[DFT (r2SCAN)] monoclinic Hg5 S3 Se2 [Cm, #8], +2.4% strain applied along the [010] axis: V/N = 27.7 A^3/atom